- KBiSSe (R3m), neutral Se interstitial, 28-atom cell: r2SCAN calculated widest gap near the Fermi level 1.265 eV, calculated gap between filled and empty levels 1.265 eV
- AgAlSe2 (R-3m, No. 166), (11-20) surface plane, 3.7 Å thick film: PBEsol electron affinity 3.74 eV
- Ba3CaTa2O9 (P-3m1), S substituting for O (next to 1 Ta), 3.7% S: r2SCANh calculated widest gap near the Fermi level 4.144 eV, calculated gap between filled and empty levels 4.144 eV
- MnFe3Ni (R3m, No. 160), (11-20) surface plane, 6.1 Å thick film: r2SCAN net magnetic moment 2.56 μB/atom
- In3S4 (Cmmm, No. 65): r2SCAN-L density of states within about 0.4 eV of the Fermi level 0.142 states/eV per atom
- RuNi (P3m1, No. 156), (11-20) surface plane, 3.9 Å thick film: r2SCAN (remark: doubtful: it includes the strain energy of another functional's geometry) surface energy 2.70 J/m2
- Ti13Si3 (Pmm2, No. 25), V_Ti⁰ (site 7 of 9), 32-atom simulation cell: HSE03 density of states within about 0.4 eV of the Fermi level 0.774 states/eV per atom
- tetragonal SiS2 (I-42d, No. 122), W_Si, 1 out of 8: r2SCAN0 (remark: doubtful) calculated widest gap near the Fermi level 2.095 eV
- Ti2TaW2Mo4 (C2/m), (001) surface, 20.1 Å film: EV93 work function 4.02 eV
- Ba2YO3F (P4/nmm, No. 129), Ca_Ba (5-fold site), 1 out of 8: PET-OMat-S (machine-learned potential) substitution energy 0.12 eV
- InAl4AsSb3P (Cm): r2SCAN formation energy -0.36 eV/atom
- Y2RuFe3 (P63/mmc), (10-10) surface, 13.1 Å film: HSE06 (remark: doubtful) work function 2.81 eV
- Pd2OCl2 (I4_1/amd, No. 141), V_Pd⁰, 30-atom simulation cell: r2SCAN+rVV10 net spin moment of the cell 1.998 μB, largest spin moment on one atom 0.319 μB
- Sc4FeTe (C2/c), (010) surface, 12.1 Å film: optB88-vdW work function 2.52 eV
- AgGaTe2 (I-42d), Fe substituting for Ag, 1 in 8: MACE-MPA-0 (machine-learned potential) substitution energy 1.17 eV
- BaAuIn2Ge (I4mm, No. 107), (100) surface plane, 9.3 Å thick film: LDA work function 3.90 eV